Calculated properties

1. Bi17W3O33 in P1: DFT-HSE06 calculated direct gap E_g^dir 1.28 eV
2. Ba2Rh3O8 in C2/m: DFT-HSE06 calculated direct gap E_g^dir 1.66 eV
3. Zn(AsF6)2 in P-1: DFT-HSE06 calculated direct gap E_g^dir 7.14 eV, calculated E_gap with SO coupling 7.03 eV
4. Rb2NaZrOF5 in I4mm: DFT-HSE06 calculated direct gap E_g^dir 6.93 eV, calculated E_gap with SO coupling 6.91 eV
5. BiInS2 in R3m: DFT-HSE06 calculated direct gap E_g^dir 0.97 eV, calculated E_gap with SO coupling 0.31 eV, calculated minimum direct band gap with spin-orbit coupling 0.31 eV
6. BiPtSbO6 in P-31c: DFT-HSE06 calculated direct gap E_g^dir 2.92 eV, calculated E_gap with SO coupling 2.64 eV, calculated minimum direct band gap with spin-orbit coupling 2.68 eV
7. Ba2LuCrO6 in Fm-3m: DFT-HSE06 calculated direct gap E_g^dir 1.81 eV
8. CsTcH2F8 in P-1: DFT-r2SCAN calculated direct gap E_g^dir 0.70 eV
9. C5H9NO5Rh in P-1: DFT-HSE06 calculated direct gap E_g^dir 3.94 eV, calculated E_gap with SO coupling 3.88 eV
10. TiSnO4 in I-4m2: GW (G0W0@r2SCAN) calculated direct gap E_g^dir 4.58 eV, Z(VBM) 0.73, quasiparticle residue at the bottom of the conduction band 0.73, calculated E_gap with SO coupling 4.23 eV, calculated minimum direct band gap with spin-orbit coupling 4.58 eV
11. Rb2NaMnF6 in I4/mmm: DFT-HSE06 calculated direct gap E_g^dir 3.58 eV
12. AgPS2 in R-3: DFT-HSE06 calculated direct gap E_g^dir 2.82 eV, calculated E_gap with SO coupling 2.70 eV
13. K2MnGeF6 in R-3: DFT-HSE06 calculated direct gap E_g^dir 4.86 eV
14. MgGeF6 in Fm-3m: DFT-r2SCAN calculated direct gap E_g^dir 6.87 eV
15. C11H10ClNO2S in P-1: DFT-HSE06 calculated direct gap E_g^dir 4.66 eV, calculated E_gap with SO coupling 4.65 eV
16. BaMnS2 in P4/nmm: DFT-HSE06 calculated direct gap E_g^dir 2.06 eV
17. RbLiPtBr6 in P312: DFT-HSE06 calculated direct gap E_g^dir 2.82 eV, calculated E_gap with SO coupling 2.69 eV, calculated minimum direct band gap with spin-orbit coupling 2.71 eV
18. NaClF2 in R-3m: DFT-HSE06 calculated direct gap E_g^dir 4.28 eV, calculated E_gap with SO coupling 4.16 eV
19. KNa2Ag3P2 in R-3m: DFT-HSE06 calculated direct gap E_g^dir 1.24 eV, calculated E_gap with SO coupling 1.12 eV
20. KCaGeCl5 in C2/c: r2SCAN+rVV10 calculated direct gap E_g^dir 4.04 eV
21. RbGaPo2 in I4/mcm: DFT-HSE06 calculated direct gap E_g^dir 1.38 eV, calculated E_gap with SO coupling 0.36 eV, calculated minimum direct band gap with spin-orbit coupling 1.16 eV
22. Co3CrO8 in C2/m: DFT-HSE06 calculated direct gap E_g^dir 2.12 eV
23. Na2MnSe2S in C2/m: DFT-HSE06 calculated direct gap E_g^dir 1.02 eV
24. AgAlCr4Te8 in F-43m: DFT-HSE06 calculated direct gap E_g^dir 0.47 eV
25. Ba5CrN5 in C2/m: DFT-HSE06 calculated direct gap E_g^dir 0.61 eV, calculated E_gap with SO coupling 0.46 eV
26. FePO4 in C2221: DFT-HSE06 calculated direct gap E_g^dir 4.31 eV
27. C14H12CaN2O10 in P-1: DFT-HSE06 calculated direct gap E_g^dir 3.74 eV, calculated E_gap with SO coupling 3.74 eV
28. Bi2Cu2ZrO4Se2 in I4/mmm: DFT-HSE06 calculated direct gap E_g^dir 1.49 eV, calculated E_gap with SO coupling 0.82 eV, calculated minimum direct band gap with spin-orbit coupling 1.02 eV
29. CaAgF3 in Pnma: DFT-HSE06 calculated direct gap E_g^dir 4.32 eV, calculated E_gap with SO coupling 4.14 eV
30. LiBaVCl6 in P312: DFT-HSE06 calculated direct gap E_g^dir 2.97 eV
31. La3Mg2RuO9 in P2_1/c: DFT-HSE06 calculated direct gap E_g^dir 2.61 eV
32. MnF2 in P4_2/nmc: DFT-HSE06 calculated direct gap E_g^dir 5.24 eV; vs expt.: MnF2 (rutile, P42/mnm): band gap 9.0 eV